Calculated properties

Sc(Me-amd)3 adsorbed on Al/Sc-terminated Al3Sc(111) precovered with 3.4 C2H5 per nm², 2.03 nm² cell, Me-amd: N,N'-dimethylacetamidinate / rev-vdW-DF2 (remark: this method missed its lab check on clean surfaces) / ΔE_ads (negative for stable adsorption): -1.41 eV / change in E_ads with respect to the pristine surface (positive = less strongly bound): 1.20 eV
SiH3CH3 on Si-terminated CoSi2(111) with 3.6 preadsorbed CO per nm², cell cross-section 1.12 nm^2 / rev-vdW-DF2 (remark: this method missed its lab check on clean surfaces) / ΔE_ads (negative for stable adsorption): -0.36 eV / change in E_ads with respect to the pristine surface (positive = less strongly bound): -0.08 eV
BF3 on GaN(0001) with the top Ga atoms 75% OH- and 25% H2O-covered, molecular adsorption, coverage 0.95 nm⁻² / rev-vdW-DF2//r²SCAN+rVV10 (remark: not checked against measurements; the slab has an unscreened polarization field; the surface is metastable, as it has a lower form) / binding energy to the surface (negative if bound): -1.25 eV
TiCpCl3 adsorbed on Al-terminated γ-TiAl(110) precovered with 5.8 C2H5 per nm², 1.37 nm² cell / r²SCAN+rVV10//rev-vdW-DF2 (remark: the same calculation in rev-vdW-DF2 missed its lab check on clean surfaces; the surface itself rearranges; may include a further rebuilding of the surface; the slab's lower magnetic state isn't used) / ΔE_ads (negative for stable adsorption): -0.61 eV
atomic N adsorbed on bare zinc-blende ZnS(110), adsorbate surface density 0.82 × 10¹⁸ m⁻² / rev-vdW-DF2//r²SCAN+rVV10 (remark: the same calculation in r2SCAN+rVV10 missed its lab check; a bond of the surface opens) / binding energy to the surface (negative if bound): -2.52 eV / energy of adsorption from half an isolated N2 molecule: 2.64 eV
SiMe3(NHSiMe3) adsorbed on bare Ti(0001), coverage 0.84 per nm², intact / rev-vdW-DF2 (remark: the same calculation in r2SCAN+rVV10 missed its lab check; the program warned about an electronic state; at best metastable, as a reacted form is lower in r2SCAN+rVV10) / binding energy to the surface (negative if bound): -0.94 eV
RuF5 on H-precovered (10.3 H/nm²) Ru/Si-terminated CsCl-type RuSi(110), cell cross-section 0.97 nm^2 / RPBE//rev-vdW-DF2 (remark: the same calculation in rev-vdW-DF2 missed its lab check on clean surfaces; the layer rearranges into a higher form than its reference, and a lower one may exist; it may split as it lands) / ΔE_ads (negative for stable adsorption): -3.04 eV
adsorbed CH3OH on Ir(211) (cyclopentadienyl precoverage 1.6 nm⁻²), cell cross-section 1.82 nm^2 / optB88-vdW//rev-vdW-DF2 (remark: the same calculation in rev-vdW-DF2 missed its lab check on clean surfaces) / ΔE_ads (negative for stable adsorption): -0.82 eV